Calculations on N on Se's site in WSeS (P-6m2) with r²SCAN+rVV10 with HSE06 band edges yield an acceptor ionization energy (0/−1) of 0.48 eV and an acceptor level (0/−1) below Ec of 0.70 eV.